DFT results

## AgCu2GaTe4 (space group I-42m, tetragonal)
r²SCAN+rVV10 results
zz component of the Ga electric-field-gradient tensor in its principal axis system: -0.76 ×10²¹ V/m²
electric field gradient asymmetry η at the gallium nucleus: 0.00
Ga quadrupolar coupling magnitude: 3.13 MHz
highest Ga NQR frequency: 1.56 MHz
zz component of the Te electric-field-gradient tensor in its principal axis system: 17.7 ×10²¹ V/m²
electric field gradient asymmetry η at the tellurium nucleus: 0.29

## Cs2PbF8 (space group C2/m, monoclinic)
r2SCAN results
zz component of the Cs electric-field-gradient tensor in its principal axis system: -2.90 ×10²¹ V/m²
electric field gradient asymmetry η at the cesium nucleus: 0.40
Cs quadrupolar coupling magnitude: 0.241 MHz
highest Cs NQR frequency: 0.051 MHz
zz component of the Pb electric-field-gradient tensor in its principal axis system: -6.93 ×10²¹ V/m²
electric field gradient asymmetry η at the lead nucleus: 0.48

## CsNiIrF6 (space group Imma)
r²SCAN+U results
zz component of the Cs electric-field-gradient tensor in its principal axis system: 0.92 ×10²¹ V/m²
electric field gradient asymmetry η at the cesium nucleus: 0.61
Cs quadrupolar coupling magnitude: 0.076 MHz
highest Cs NQR frequency: 0.016 MHz
zz component of the Ni electric-field-gradient tensor in its principal axis system: -3.67 ×10²¹ V/m²
electric field gradient asymmetry η at the nickel nucleus: 0.07

## MnMoF6 (space group R-3)
r²SCAN+U results
zz component of the Mn electric-field-gradient tensor in its principal axis system: -0.79 ×10²¹ V/m²
electric field gradient asymmetry η at the manganese nucleus: 0.00
Mn quadrupolar coupling magnitude: 6.32 MHz
highest Mn NQR frequency: 1.90 MHz
zz component of the Mo electric-field-gradient tensor in its principal axis system: 17.3 ×10²¹ V/m²
electric field gradient asymmetry η at the molybdenum nucleus: 0.00

## LuFeC2 (space group Amm2, orthorhombic)
r2SCAN results
zz component of the Lu electric-field-gradient tensor in its principal axis system: 1.26 ×10²¹ V/m²
electric field gradient asymmetry η at the lutetium nucleus: 0.17
Lu quadrupolar coupling magnitude: 106 MHz
highest Lu NQR frequency: 22.7 MHz
zz component of the Fe electric-field-gradient tensor in its principal axis system: 7.00 ×10²¹ V/m²
electric field gradient asymmetry η at the iron nucleus: 0.89

## Ti8AuSn2 (space group C2/m, monoclinic)
r2SCAN results
zz component of the Sn electric-field-gradient tensor in its principal axis system: 3.73 ×10²¹ V/m²
electric field gradient asymmetry η at the tin nucleus: 0.69

## Ba8Sb4H2O (space group I4/mmm, tetragonal)
r²SCAN+rVV10 results
zz component of the O electric-field-gradient tensor in its principal axis system: 5.95 ×10²¹ V/m²
electric field gradient asymmetry η at the oxygen nucleus: 0.00
O quadrupolar coupling magnitude: 3.68 MHz
highest O NQR frequency: 1.10 MHz
zz component of the H electric-field-gradient tensor in its principal axis system: -0.05 ×10²¹ V/m²
electric field gradient asymmetry η at the hydrogen nucleus: 0.00

## Ba3CaNi (space group Pm-3m, cubic)
r2SCAN results
zz component of the Ba electric-field-gradient tensor in its principal axis system: -3.86 ×10²¹ V/m²
electric field gradient asymmetry η at the barium nucleus: 0.00
Ba quadrupolar coupling magnitude: 22.0 MHz
highest Ba NQR frequency: 11.0 MHz
zz component of the Ca electric-field-gradient tensor in its principal axis system: 0.00 ×10²¹ V/m²
zz component of the Ni electric-field-gradient tensor in its principal axis system: 0.00 ×10²¹ V/m²

## Cu2InGaTe4 (space group I-42m, tetragonal)
r²SCAN+rVV10 results
zz component of the Cu electric-field-gradient tensor in its principal axis system: -0.65 ×10²¹ V/m²
electric field gradient asymmetry η at the copper nucleus: 0.00
Cu quadrupolar coupling magnitude: 3.45 MHz
highest Cu NQR frequency: 1.72 MHz
zz component of the In electric-field-gradient tensor in its principal axis system: 0.84 ×10²¹ V/m²
electric field gradient asymmetry η at the indium nucleus: 0.00

## RbYSeS (space group P6_3mc, hexagonal)
r²SCAN+rVV10 results
zz component of the Rb electric-field-gradient tensor in its principal axis system: -6.64 ×10²¹ V/m²
electric field gradient asymmetry η at the rubidium nucleus: 0.00
Rb quadrupolar coupling magnitude: 21.4 MHz
highest Rb NQR frequency: 10.7 MHz
zz component of the Y electric-field-gradient tensor in its principal axis system: 1.77 ×10²¹ V/m²
electric field gradient asymmetry η at the yttrium nucleus: 0.00

## CaRuIr2Ga4 (space group R-3m, rhombohedral)
r2SCAN results
zz component of the Ca electric-field-gradient tensor in its principal axis system: -0.53 ×10²¹ V/m²
electric field gradient asymmetry η at the calcium nucleus: 0.00
Ca quadrupolar coupling magnitude: 0.523 MHz
highest Ca NQR frequency: 0.112 MHz
zz component of the Ru electric-field-gradient tensor in its principal axis system: -2.62 ×10²¹ V/m²
electric field gradient asymmetry η at the ruthenium nucleus: 0.00

## PdCu6Zn2 (space group Immm, orthorhombic)
r2SCAN results
zz component of the Pd electric-field-gradient tensor in its principal axis system: -3.19 ×10²¹ V/m²
electric field gradient asymmetry η at the palladium nucleus: 0.70
Pd quadrupolar coupling magnitude: 50.9 MHz
highest Pd NQR frequency: 14.2 MHz
zz component of the Zn electric-field-gradient tensor in its principal axis system: 1.09 ×10²¹ V/m²
electric field gradient asymmetry η at the zinc nucleus: 0.86